ordered Cs<sub>0.5</sub>Na<sub>0.5</sub>GdS<sub>2</sub> [No. 166] was studied in r2SCAN+rVV10, where its K<sub>0</sub> equals 48 GPa.
Rb2WO2F4 [P21/m] was studied in DFT-r2SCAN, where its K<sub>0</sub> equals 29 GPa.
GaAs<sub>5</sub> [No. 33] was studied in r2SCAN+rVV10, where its K<sub>0</sub> equals 31 GPa.
VRuP [F-43m] was studied in DFT-r2SCAN, where its K<sub>0</sub> equals 216 GPa.
Within r2SCAN+rVV10, SrCuPF [No. 129] is found to have a K<sub>0</sub> of 83 GPa.
MgSb<sub>2</sub> [No. 71] was studied in r2SCAN+rVV10, where its K<sub>0</sub> equals 57 GPa.
Within DFT-r2SCAN, Er1 Ru2 Si2 [I4/mmm] is found to have a K<sub>0</sub> of 167 GPa.
Within DFT-r2SCAN, Ni<sub>7</sub>Pd [No. 225] is found to have a K<sub>0</sub> of 194 GPa.